Formula; Space group; Theory; Remark; me* [m₀]
ZrTeSe4; P2/m, monoclinic; DFT-r2SCAN; doubtful; 0.21
KHBr2; I4/mcm; DFT-HSE06; -; 0.35
Sn2Cd3MgO8; Pm, monoclinic; r²SCAN+D3(BJ)-ATM; -; 0.22
GaIn3Sb2As2; Amm2, orthorhombic; HISS+SOC; -; 0.05